First-principles data

crystal; symmetry; measured; functional; result
tetragonal perchlorate of potash; P-4; KClO4 (Pnma): density = 2.5 g/cm³; DFT-PBE; "crystal density 2.25 g/cm3; energy relative to competing phases 49 meV/atom; E_coh per atom 3.08 eV/atom"
monoclinic TaAu2CsTe4; P2; -; DFT-r2SCAN; E_form -0.53 eV/atom
tetragonal FeAgBa2O5; P4/mmm; -; DFT-r2SCAN; "site magnetic moment (max.) 3.22 Bohr magnetons; magnetization 0.00 T; magnitude of the spin polarization at the Fermi level 0.0 %; magnetic energy difference ΔE = E_other − E_FM (lowest-energy other order) -38.6 meV per magnetic atom"
tetragonal AgRbBrCl2; I4/m; -; HSEsol; calculated band-gap energy 0.00 eV